First-principles data

LaNi₄Si [Cmmm] was studied in r2SCAN meta-GGA, where its plasma frequency equals 3.9 eV, its Fermi velocity vF (rms) equals 0.35 ×10⁶ m/s, its N(EF) for both spins equals 0.67 per eV per atom, its electron-phonon coupling strength equals 0.35, its transport EPC parameter equals 0.37 and its phonon energy at which the cumulative transport electron-phonon coupling reaches half its total equals 18 meV.

Within r²SCAN with spin–orbit coupling, mobile electrons in chalcopyrite zinc tin diarsenide (remark: The undoped crystal's own electrons and holes change the coefficient by 10 μV/K or more up to 10¹⁸ per cm³ at 900 K, and the second set's often at heavier doping and lower temperature too. Those values hang on the gap, and on giving electrons and holes the same relaxation time. r2SCAN usually makes a gap too narrow. HSE06 gives these bands a gap of 0.71 eV) is found to have a peak relaxation-time-normalized power factor at 300 K of 0.98 ×10¹⁰ W/(m K² s), a peak relaxation-time-normalized power factor at 600 K of 10 ×10¹⁰ W/(m K² s) and a peak relaxation-time-normalized power factor at 900 K of 30 ×10¹⁰ W/(m K² s).

MgMn₂F₆ [P4₂/mnm] (temp. 300 K) was studied in r²SCAN+U, where its median mean free path of heat-carrying phonons equals 19 nm, its median group velocity vg of the heat carriers equals 3.0 km/s and its median phonon lifetime (heat-carrying modes) equals 5.7 ps.

Within r²SCAN and HSE06, Na₃Eu(CO₃)₃ [Ama2] is found to have a wavenumber ν̃ of the most intense IR line of 1459 1/cm, a highest infrared intensity among the vibrational modes of 2361 km/mol, a sum of infrared (IR) band intensities of 10927 km/mol and an ωLO,max of 1582 1/cm.

Sr₂PdTeO₆ [C2/m] was studied in r2SCAN meta-GGA, where its electron Fröhlich coupling constant equals 4.27, its Eb (electron polaron) equals 245 meV and its ⟨ħω_LO⟩ equals 55 meV.

Within HSE06 with spin–orbit coupling, electrons in MgBe2As2 [P-3m1] is found to have a maximum S²σ/τ at 900 K for abs(S) ≥ 100 μV/K of 25 ×10¹⁰ W/(m K² s).

Within r²SCAN+U, SrGeMoO5 [C2/c] (remark: without LO-TO splitting) is found to have an ω_max(Γ) of 814 1/cm.

Within r²SCAN with spin–orbit coupling, hole-type charge carriers in Mg₂(BO₃)F [Pnma] (remark: The holes are so heavy that they may hop rather than move in bands, which the calculation assumes) is found to have a thermopower S with 1e+18 carriers/cm³ at 300 K of 822 uV/K, a thermopower S with 1e+19 carriers/cm³ at 300 K of 624 uV/K, a thermopower S with 1e+20 carriers/cm³ at 300 K of 425 uV/K and a thermopower S with 1e+21 carriers/cm³ at 300 K of 225 uV/K.

CaAl4S7 [Pmn21] was studied in r2SCAN meta-GGA (remark: signs depend on the cell's orientation), where its piezoelectric charge constant (d15) equals 23.2 pC/N, its piezoelectric charge constant (d24) equals 9.5 pC/N, its piezoelectric charge constant (d31) equals 3.4 pC/N, its piezoelectric charge constant (d32) equals 2.8 pC/N and its piezoelectric charge constant (d33) equals 1.1 pC/N.

Within r²SCAN+U, V(SeO3)2 [P21/c] is found to have a mean V on-site force constant of 368 N/m, a mean Se on-site force constant of 495 N/m and a mean O on-site force constant of 236 N/m.

Within r2SCAN meta-GGA, orthorhombic-I ZrO2 [Pbca] (at 600 K) is found to have a κph ∥ a of 6.0 W m-1 K-1, a κL,b of 4.8 W m-1 K-1 and a lattice thermal conductivity κl in the c direction of 5.8 W m-1 K-1.

Within r²SCAN+U, PrCrTeO₆ [P3̄1c] is found to have an enthalpy of formation of -2.4 eV per atom.